Simulation summary

CdZn3O4 (P63mc) by r2SCAN meta-GGA => magnetic moment 0.00 μB/atom
Mo3YO6 (P-1, no. 2) by r2SCAN meta-GGA => magnetic moment 0.00 μB/atom
Cu2LiAsS4 (I-4, no. 82) by HSE06 hybrid DFT => magnetic moment 0.00 μB/atom
Ba24PbTh7S56 (Amm2) by r2SCAN+rVV10 => magnetic moment 0.00 μB/atom
Al2ZnGeN4 (P-42m, no. 111) by r2SCAN meta-GGA => magnetic moment 0.00 μB/atom
Rh2CrSe4 (C2/m, no. 12) by r2SCAN meta-GGA => magnetic moment 0.00 μB/atom
Si3N4 (P2/m) by r2SCAN meta-GGA => magnetic moment 0.00 μB/atom
CuLi2Sb (F-43m, no. 216) by HSE06 hybrid DFT => magnetic moment 0.00 μB/atom
AlCuLu2 (P4/mmm, no. 123) by DFT (PBEsol) => magnetic moment 0.00 μB/atom
PaLaO4 (R-3m, no. 166) by DFT (PBEsol) => magnetic moment 0.00 μB/atom
Ir4Zr3 (R-3, no. 148) by r2SCAN meta-GGA => magnetic moment 0.00 μB/atom
Pt2Ra (P6/mmm, no. 191) by r2SCAN+rVV10 => magnetic moment 0.00 μB/atom
Cd2Cu2O5 (P4_2/m, no. 84) by r2SCAN meta-GGA (remark: the magnetic order is undecided) => magnetic moment 0.06 μB/atom
ScP5O14 (Pnma, no. 62) by r2SCAN meta-GGA => magnetic moment 0.00 μB/atom
Ga10Zn3GeAs14 (C2, no. 5) by r2SCAN meta-GGA => magnetic moment 0.00 μB/atom
Ga2Zn2S5 (C2, no. 5) by r2SCAN meta-GGA => magnetic moment 0.00 μB/atom
LiZrTaNbC2S2 (P63mc) by r2SCAN meta-GGA => magnetic moment 0.00 μB/atom
(NS2)(AsF6) (dithionitronium hexafluoroarsenate) (C2/m, no. 12) by r2SCAN+rVV10 => magnetic moment 0.00 μB/atom
Ga16In7SbN24 (Pm, no. 6) by HSE06 hybrid DFT => magnetic moment 0.00 μB/atom
CuPt8Ni3 (C2/m, no. 12) by r2SCAN meta-GGA => magnetic moment 0.43 μB/atom
Ni7O8 (Cmmm, no. 65) by HSE06 hybrid DFT => magnetic moment 0.00 μB/atom
Mo3IrBiO12 (R-3, no. 148) by r2SCAN meta-GGA => magnetic moment 0.00 μB/atom
AlZn2AgTeS3 (Pmn2_1, no. 31) by r2SCAN meta-GGA => magnetic moment 0.00 μB/atom
AlIn3Pd4 (R3, no. 146) by r2SCAN meta-GGA => magnetic moment 0.00 μB/atom